DFT results

Q: What does transition-state theory on r2SCAN+rVV10 give for the reaction [C3H4F3S]* + Hf(NMe2)4 → NMe2* + [C3H4F3S]Hf(NMe2)3 (Hf(NMe2)4 = tetrakis(dimethylamido)hafnium) at a full inhibitor layer of CF3C2H4SH (bound by CF3C2H4SH + OH* → C3H4SF3* + H2O; 3.3 per nm²) on amorphous HfO2 surface with an OH density of 6.7 nm⁻² (1.19 nm² surface unit cell, gas-phase pressure of 10 Pa) (remark: not checked against measurements; from a constrained structure, not a true saddle; one patch of a glass that a learned potential made; with estimated vibrations)?
A: The base-10 logarithm of the per-site net rate in s⁻¹ at 150 °C, assuming no competing reactions is -18.6, the base-10 logarithm of the per-site net rate in s⁻¹ at 250 °C, assuming no competing reactions is -16.6 and the base-10 logarithm of the per-site net rate in s⁻¹ at 350 °C, assuming no competing reactions is -15.2.

Task: estimate the transition-state theory on optB88-vdW//r2SCAN+rVV10 result for the reaction Ru(EtCp)2 → Ru(EtCp)* + EtCp* (Ru(EtCp)2 = bis(ethylcyclopentadienyl)ruthenium) at a full inhibitor layer of (dimethylamino)dimethyl(octyl)silane (bound by SiMe2(nOct)(NMe2) → SiC12H28N* + ½ H2; 1.3 per nm²) on bare Cu(111) (1.48 nm² cell, gas at 10 Pa) (remark: not checked against measurements; a surface atom is drawn up, over an unknown barrier; from a constrained structure, not a true saddle; the final products' energy is unknown; with estimated vibrations).
Answer: base-10 logarithm of the per-site net rate in s⁻¹ at 150 °C, assuming no competing reactions -29.1, base-10 logarithm of the per-site net rate in s⁻¹ at 250 °C, assuming no competing reactions -23.6 and base-10 logarithm of the per-site net rate in s⁻¹ at 350 °C, assuming no competing reactions -19.9

Task: estimate the r2SCAN+rVV10 result for the reaction Mo(cht)(CO)3 → Mo(cht)(CO)2* + CO* (and then CO leaves to the gas; Mo(cht)(CO)3 = tricarbonyl(cycloheptatriene)molybdenum) at a full inhibitor layer of bis(dimethylamino)dimethylsilane (bound by SiMe2(NMe2)2 → SiC4H12N* + C2H6N*; 1.1 per nm²), less one molecule per cell, on TiN(100) (clean surface) (lateral cell area: 1.78 nm²) (remark: a spectator ligand has slipped on or left its metal).
Answer: transition-state Mo–C distance (reacting atoms) 2.26 Å, transition-state Mo–N distance (reacting atoms) 2.12 Å and transition-state C–Ti distance (reacting atoms) 2.27 Å

Q: What does optB88-vdW//r2SCAN+rVV10 give for the reaction Si-H* + MoCl5 → Si-MoCl4* + HCl on Si0.5Ge0.5(100)-(2×1), with one H on each dimer atom (1.22 nm² cell) (remark: not checked against measurements; one random arrangement of the alloy)?
A: The energy change of reaction from isolated reactants to adsorbed products is -0.65 eV, the reaction energy from the separated reactants to the separated products is -0.46 eV and the gaseous product desorption energy is 0.19 eV.

Task: estimate the rev-vdW-DF2//r2SCAN+rVV10 result for tetrakis(dimethylamido)hafnium adsorbed on a full inhibitor layer of 1,3-diisopropylimidazol-2-ylidene (bound by IiPr → C9H15N2* + ½ H2; 1.9 per nm²), less one molecule per cell, on clean Ru(0001) surface (lateral cell area: 1.57 nm²) (remark: not checked against measurements; it binds more strongly between the inhibitors).
Answer: molecular ΔE_ads (negative for binding) -0.97 eV

Q: What does r2SCAN+rVV10 give for MoF6 adsorbed on a full inhibitor layer of butylphosphonic acid (bound by BuPO3H2 → PC4H10O3* + ½ H2; 5.9 per nm²) on bare Mo(110) (1.54 nm² cell) (remark: the adsorbed precursor is ionized, so this holds only at about one per cell)?
A: The shortest distance from the molecule's F to an inhibitor's H is 2.25 Å, the elevation of the precursor's Mo above the highest non-hydrogen atom of the undisturbed layer is 2.7 Å and the net charge of the adsorbed molecule by Bader charge analysis is -0.68 e.

Task: estimate the transition-state theory on optB88-vdW//r2SCAN+rVV10 result for the reaction HfI4 → HfI3* + I* at a full inhibitor layer of butanethiol (bound by BuSH → C4H9S* + ½ H2; 6.1 per nm²) on clean W(110) surface (1.48 nm² surface unit cell, gas-phase pressure of 10 Pa) (remark: not checked against measurements; from a constrained structure, not a true saddle; the final products' energy is unknown; the inhibitors move aside, over an unknown barrier; with estimated vibrations).
Answer: base-10 logarithm of the per-site net rate in s⁻¹ at 150 °C, assuming no competing reactions -55.0, base-10 logarithm of the per-site net rate in s⁻¹ at 250 °C, assuming no competing reactions -44.8 and base-10 logarithm of the per-site net rate in s⁻¹ at 350 °C, assuming no competing reactions -37.9

Q: What does transition-state theory on optB88-vdW//r2SCAN+rVV10 give for HfCl4 adsorbed on a full inhibitor layer of bis(dimethylamino)dimethylsilane (bound by SiMe2(NMe2)2 + H* → SiC4H12N* + C2H7N; 1.8 per nm²) on amorphous Al2O3 surface with an OH density of 7.2 nm⁻² (1.11 nm² surface unit cell, gas-phase pressure of 10 Pa) (remark: not checked against measurements; one patch of a glass that a learned potential made; the slab has a lower form; with estimated vibrations)?
A: The log10 of the equilibrium fractional coverage by the intact molecule at 250 °C, ignoring reactions is -1.5.